First-principles data

crystal; case; functional; remark; Co 2p3/2 core-level binding energy (CLBE, Fermi-level reference, aligned to one measured peak) [eV]
bare CoSi2(111), ending in a Si-Co-Si trilayer; "surface Co atom (bonded to 4 Si, and to N of the adsorbate; 0.7 Å above the adsorbate-free surface's top heavy atom) beside reacted N2O (split into N2 (on Co) and O (on Si)), coverage 0.91 per nm²"; PBEsol ΔSCF on r2SCAN+rVV10 geometries; "its lab check passed, but had no case like this; its calibration, in a metal, may not carry over; other products may be lower"; 778.28
uncovered (0001) face of cobalt; "surface Co atom (bonded to 9 Co, and to 2 C and Ru of the adsorbate; level with the adsorbate-free surface's top heavy atom) beside the adsorbed product of the step Ru(dmbd)(CO)3 → Ru(dmbd)(CO)2* + CO* (dmbd = 2,3-dimethylbutadiene), coverage 1.19 per nm²"; r2SCAN ΔSCF on r2SCAN+rVV10 geometries; "its lab check passed, but had no case like this; its calibration, in a metal, may not carry over; the product may have lower forms; about the mean of a spin-split line"; 778.33